| Formula | System | Method | Remark | q_Bader(Kr) [e] | Maximum displacement d_max of any glass atom [Å] | Distortion energy of the glass matrix [eV] | Strain energy still stored in the matrix after removal of the gas species [eV] |
|---|---|---|---|---|---|---|---|
| amorphous phase of MgSiO₃ | one Kr atom, site of lowest insertion energy in one supercell, nearest atom of the unperturbed glass 2.33 Å from its center, tightest contact Kr–O 2.74 Å, thermal motion neglected | r2SCAN+rVV10 | a learned potential made the glass; bonds of the glass change | 0.00 | 1.40 | 0.38 | 0.10 |